Computed values

MACE-MPA-0 (machine-learned potential) run on Zr-Ti-Nb compound ZrTi3Nb3 (P2_1/m) finished: average volume per atom = 18.5 Å³ per atom
GGA-PBEsol run on hafnium zirconium tin selenide HfZrSnSe6, freestanding sheet finished: CBM depth below vacuum = 5.66 eV
HSEsol run on La4In3 (R-3) finished: DOS within ~0.4 eV of EF = 0.778 states/eV per atom
r2SCAN+D3(BJ) run on ordered HfSe1.5Te0.5 (C2/m), neutral Se monovacancy (site 2 of 3), 24-atom cell, from the pure elements finished: E_form = 4.46 eV
PBEsol+DMFT run on Ba2FeNbO6 (barium iron niobate) (Fm-3m), Nb-site Sn, 1 in 4 (remark: not the ground state) finished: largest long-lived d-shell local moment in the paramagnetic state = 4.693 μB, instantaneous d-shell moment (maximum over sites) = 4.721 μB
r²SCAN run on La-Ag-Zn-Ga compound La2Ag4ZnGa3 (P-4m2) finished: a = 4.463 Å, c-axis lattice parameter = 10.60 Å
HSE12s run on silver cadmium gallium sulfide AgCd2GaS4 (Pmn2_1) finished: calculated largest Eg near the Fermi energy = 2.341 eV, calculated electronic gap between occupied and empty levels = 2.341 eV; vs experiment: optical gap = 2.15 eV (orthorhombic, 300 K)
HSEsol run on lithium barium phosphide LiBaP (P6_3/mmc), (11-20) face, 9.0 Å film finished: calculated energy band gap = 1.37 eV
r2SCAN+D3(BJ)-ATM run on KC2N2I (C2/m), neutral N monovacancy, 24-atom cell, from the pure elements finished: E_form = 4.45 eV
OFR2 run on Zr-Au-Ga compound Zr4AuGa (P4/mcc), neutral Ga self-interstitial, 24-atom cell finished: DOS within ~0.4 eV of EF = 1.010 states/eV per atom
PBEsol+DMFT run on Nb-Fe-Ni compound NbFeNi2 (I4/mmm) finished: largest long-lived d-shell local moment in the paramagnetic state = 1.105 μB, instantaneous d-shell moment (maximum over sites) = 2.003 μB, quasi-particle mass in units of the bare band mass = 2.165
HSE03 run on Mg-Ag-Cu compound MgAg2Cu (I4/mmm), (100) face, 4.0 Å film (remark: doubtful: it includes the strain energy of another functional's geometry) finished: surface formation energy = 0.94 J/m²